Calculated properties

With PBEsol, we obtain for Cd2HgZnS4 in Cm a formation enthalpy of -0.50 eV atom⁻¹.
Calculations on Pd1 Pt1 Si2 in P2$_1$/m ([010] axis strained by -1.5%, remaining dimensions unchanged) with PBEsol (remark: doubtful: the k-mesh, or the interpolation on it, may be too coarse) yield a mean density of states in a window of roughly ±0.2 eV centred on E$_F$ of 0.240 states/eV per atom.
Calculations on Hf3ZrO8 in Amm2 (+1.5% biaxial strain in the (010) plane) with PBEsol yield an average volume per atom of 11.1 Å3/atom.
Calculations on K2 Nb1 O6 Sb1 in Pm (sheared by +1.5% between the [100] and [010] axes) with r²SCAN yield an E$_{strained}$ − E$_{unstrained}$ of 1.187 meV per atom and a τ of 1.597 GPa.